Task: estimate the TM result for cubic CuNi4Ta [F-43m].
Answer: enthalpy of formation -0.20 eV atom⁻¹

Q: What does MS-PBEl give for orthorhombic CuSr2 [Pnnm]?
A: The enthalpy of formation is 0.04 eV atom⁻¹.

Task: estimate the PBEsol+D3 result for Al6PAs5 [C222] (remark: doubtful: it includes the strain energy of another functional's geometry).
Answer: enthalpy of formation -0.45 eV atom⁻¹

Q: What does hybrid DFT (HSE06) give for cubic SnLiPd2 [Fm-3m]?
A: The enthalpy of formation is -0.80 eV atom⁻¹.

Task: estimate the SevenNet-l3i5+D3(BJ) (machine-learned potential) result for orthorhombic Zn2GeO4 (zinc germanate) [Imma].
Answer: enthalpy of formation -1.58 eV atom⁻¹

Task: estimate the PET-OMat-S (machine-learned potential) result for tetragonal Ag2Rh [I4/mmm].
Answer: enthalpy of formation 0.21 eV atom⁻¹

Task: estimate the DFT (r2SCAN) result for Hg4S3Se [R3m].
Answer: enthalpy of formation -0.23 eV atom⁻¹

Task: estimate the DFT-PBEsol result for monoclinic Sn3Si4C3 [Cm].
Answer: enthalpy of formation 0.34 eV atom⁻¹

Task: estimate the PBEsol+D3 result for rhombohedral AuBa2Sb [R-3m].
Answer: enthalpy of formation -1.01 eV atom⁻¹

Task: estimate the MACE-MPA-0 (machine-learned potential) result for cubic Mg3SrO4 [Pm-3m].
Answer: enthalpy of formation -2.50 eV atom⁻¹

Q: What does DFT-PBEsol give for triclinic In2CuAgSe2S2 [P1]?
A: The enthalpy of formation is -0.43 eV atom⁻¹.

Task: estimate the hybrid DFT (HSE06) result for tetragonal Pd2Nb3 [I4/mmm].
Answer: enthalpy of formation -0.32 eV atom⁻¹

Q: What does DFT (LDA) give for trigonal In3Zn2 [P-3m1]?
A: The enthalpy of formation is 0.10 eV atom⁻¹.

Task: estimate the DFT (r2SCAN) result for tetragonal Zn4CaSe5 [I-4m2].
Answer: enthalpy of formation -1.04 eV atom⁻¹

Task: estimate the PET-OMat-S+D3(BJ) (machine-learned potential) result for trigonal PtSn3S6Se2 [P3m1].
Answer: enthalpy of formation -0.48 eV atom⁻¹

Q: What does PET-MAD-S 1.6 (machine-learned potential) give for tetragonal GaInSbN [P4/nmm] (remark: doubtful: it relaxed to a cell whose proportions differ from the given one's by over 8%)?
A: The enthalpy of formation is 0.42 eV atom⁻¹.